When a (010) slab of Ra2PtAu2 (space group Cmcm) is calculated with DFT-r2SCAN, the specific surface energy is 0.34 J m-2. When a (110) slab of Mg4NiRh6Bi6 (space group Im-3m) (NM calculation) is calculated with r2SCAN+rVV10, the specific surface energy is 1.01 J m-2. We ran DFT-r2SCAN on a (100) slab of Pt14CuGe (space group P2/m) and found that its specific surface energy is 1.53 J m-2. We ran DFT-r2SCAN on a (0001) slab of Sc6In2N5 (space group P6_3/mmc) and found that its specific surface energy is 0.69 J m-2. We ran DFT-r2SCAN on a (231) slab of TaNb11Si11B (space group Imm2) and found that its specific surface energy is 1.52 J m-2. When a (311) slab of MgF2 (space group Fd-3m) is calculated with r2SCAN+rVV10, the specific surface energy is 0.34 J m-2. We ran DFT-r2SCAN on a (210) slab of LaNiSi (space group P2_13) (NM calculation) and found that its specific surface energy is 1.30 J m-2. We ran r2SCAN+rVV10 on a (311) slab of SrCaN (space group F-43m) and found that its specific surface energy is 0.73 J m-2.